orthorhombic Nb$_{3}$Si$_{16}$Ta$_{4}$W in P222, #16 was studied in DFT-r2SCAN, where its computed band gap E$_{g}$ equals 0.0 eV.
Within r2SCAN+U, Ni29Ir2O32 in Cm is found to have an enthalpy of formation of -1.2 eV/atom.
Within r2SCAN+rVV10, monoclinic Bi$_{2}$Na$_{6}$O in C2/m, #12 is found to have a total magnetic moment per atom of 0.0 μB per atom.
xenotime-type gadolinium orthoarsenate was studied in r2SCAN, Reuss's bound at 300 K, where its bulk modulus (Reuss bound) at 300 K calculated with r²SCAN equals 127.6 GPa.
TaS2Cl2 in P-1 was studied in DFT-r2SCAN, where its computed band gap E$_{g}$ equals 1.8 eV.
Within r2SCAN+rVV10, cubic europium dibromide(201) in Pa-3, #205 is found to have a surface energy σ of 0.4 J m-2.
rhombohedral N$_{11}$Na$_{2}$Nb$_{4}$Ti$_{4}$V in R-3m, #166 was studied in DFT (LDA) (remark: the magnetic order is undecided), where its maximum magnetic moment on an individual atom equals 0.44 Bohr magnetons, its magnetic polarization J equals 0.00 T, its Fermi-level spin polarization magnitude equals 0.00 % and its energetic preference for ferromagnetism over the lowest-lying alternative ordering equals -3 meV per magnetic atom.
The (11-23) surface of Mo3Te3I in R-3 was studied in DFT-r2SCAN, where its surface energy σ equals 0.3 J m-2.
Within DFT-r2SCAN, CdAl3PbAs5 in P1 is found to have a density ρ of 5.07 g/cm3, an energy above the convex hull of competing phases of 52 meV/atom and an energy of cohesion of 3.28 eV/atom.
orthorhombic nickel(II) selenite in Pnma, #62 was studied in r2SCAN+U+rVV10, where its density ρ equals 5.67 g/cm3 and its energy above the convex hull of competing phases equals -41 meV/atom.
Within an optimally tuned hybrid with spin-orbit coupling, Na3TlLa4Se8 in R-3m is found to have a computed band gap E$_{g}$ of 2.4 eV.
Within r2SCAN+rVV10, monoclinic AsO$_{5}$Sb in P2$_{1}$/c, #14 is found to have a density ρ of 5.09 g/cm3, an energy above the convex hull of competing phases of 17 meV/atom and an energy of cohesion of 4.29 eV/atom.